Computed values

Crystal & Symmetry & Case & Theory & Ionisation energy [eV] \\
\hline
NaSnF2Br(010) surface & P21/m & film thickness 8.1 Å & PBEsol & 5.64 \\